Calculated properties

formula; space group; theory; result; experimental value
TlGa11Sb12; P3m1; r²SCAN+rVV10; "density 5.78 g/cm³; energy above competing phases 20 meV/atom; cohesive energy 3.04 eV/atom"; -
beta-WB; Cmcm; GGA-PBEsol; "shear modulus 203 GPa; Young's modulus 514 GPa"; Young's modulus 608 GPa (β, orthorhombic Bf CrB-type)